DFT results

[PBEsol ΔSCF on HSE06 geometries] all-amorphous HfO2-on-In2O3 stack, added Al atom (bonded to 4 O at 1.75 to 1.82 Å; 3.3 Å into the amorphous In2O3 from the interface) at Al on In's site with added H (charge +3; 4.1 Å into the amorphous In2O3 from the interface) in a stack (remark: atoms' shifts narrowly missed their lab check; one small model of the interface; includes a wider rearrangement of the stack): Al 2p peak position (binding energy, amorphous In2O3 VBM at zero, calibrated to one experimental peak) = 72.23 eV